First-principles data

According to RPBE, the Ge-doped Σ3(110) twist grain boundary in bcc molybdenum (area per solute atom of 0.84 nm²) (remark: only its sign in r2SCAN was checked against measurements) has a Rice-Wang change in the work of separation per solute atom (negative if embrittling) (solute at its most stable site on either fracture surface) of -1.38 eV. According to r2SCAN meta-GGA, Cu replacing Ti at the Σ5 [001] tilt boundary with symmetric (310) boundary planes in NaCl-structure TiN (area per solute atom of 0.57 nm²) (remark: not checked against measurements) has a Rice-Wang change in the work of separation per solute atom (negative if embrittling) (solute at its most stable site on either fracture surface) of -0.33 eV, a change in the work of separation per area (solute at its most stable site on either fracture surface) of -0.09 J/m² and a free-surface segregation energy from a substitutional site in bulk TiN (negative if bound) (solute at its most stable site on either fracture surface) of -1.25 eV.